First-principles data

We ran HSE06 on zinc-blende CdS in F-43m and found that its calculated direct gap Eg^dir is 2.14 eV. Experiment gives it a band gap of 2.42 eV (sphalerite, 298 K).